compound & symmetry & system & functional & result & expt. \\
\hline
face-centered cubic Pt & - & - & r2SCAN+rVV10 & C44 65.08 GPa; polycrystalline Poisson's ratio ν (Hill average) 0.406; polycrystalline longitudinal sound velocity 4.106 km s⁻¹; speed of sound (shear waves, polycrystal) 1.631 km s⁻¹; Debye temperature (elastic) 222.0 K & C44 77 GPa (fcc), Poisson's ratio 0.39 (298 K, annealed), longitudinal speed of sound 4.15 km/s, transverse speed of sound 1730 m/s (293 K), Debye temperature 230 K (fcc) \\
GaAlO₃ & I4/mcm & under 16 GPa pressure & PBEsol & mean atomic volume 8.6 Å³/atom & - \\
Ge₅Sn₇ & Cm & - & PBEsol & mean atomic volume 29.6 Å³/atom & - \\
Sc₂InN₃ & P3̄m1 & +3% isotropic strain within the (0001) plane & LDA & lowest ω_opt(Γ) (< 0 if imaginary) 114.5 1/cm; mean clamped-ion dielectric constant 9.712 & - \\
AgCuAs₂S₂ & Pmn2₁ & -0.5% isotropic strain within the (001) plane & LDA & density of states within about 0.4 eV of the Fermi energy 0.083 states/eV per atom & - \\
NbW & Cmme & - & PBEsol & lowest ω_opt(Γ) (< 0 if imaginary) 98.08 1/cm & - \\
ZrC & P63mc & - & PBEsol & density 5.396 g/cc; average nearest-neighbor distance 2.170 Å; unit cell dimension a 3.647 Å; c-axis length 44.12 Å; ⟨d⟩ from the Zr site to its 4 NNs 2.183 Å & ZrC (rocksalt, Fm-3m): density 6.5 g/cm³ (298 K) \\
Ga₂Al₂SiO₈ & Cm & +1.5% isotropic strain within the (001) plane & r2SCAN & average electron effective mass 0.37 mₑ & - \\